First-principles data

F at the Σ9 (114)[1-10] symmetric tilt grain boundary in fcc Ir, most stable site, one solute atom per 1.25 nm² / r2SCAN / shortest F-Ir distance from the solute: 2.06 angstrom / Bader charge of the F solute: -0.65 e / V_Voronoi of the F solute: 16.2 Å^3